With optB88-vdW//r²SCAN+rVV10, we obtain for the reaction O-H* + HfCp2Me2 → O-Hf(C5H5)2Me* + CH4 (HfCp2Me2 = bis(cyclopentadienyl)dimethylhafnium) at a full inhibitor layer of aniline (bound by aniline + OH* → C6H6N* + H2O; 4.2 per nm²) on a-HfO2 with an OH site density of 6.7 sites/nm² (1.19 nm² cell) (remark: not checked against measurements; from a constrained structure, not a true saddle; one patch of a glass that a learned potential made) a transition-state energy relative to the separated reactants of 5.15 eV, an Ea from the adsorbed state of 6.00 eV and a transition-state destabilization by the inhibitor (positive if raised), inhibited minus uninhibited surface at their respective best sites of 5.61 eV.